First-principles data

Crystal  Case  Functional  Remark  Distance of the 4 nearest-neighbour Sb atoms from the vacant lattice site [Å]
zinc-blende aluminum antimonide  V_Al, net charge -3 e  PBEsol  from a small supercell, whose images affect the defect strongly; a lower structure may have been missed; this charge state may not be the stable one  2.31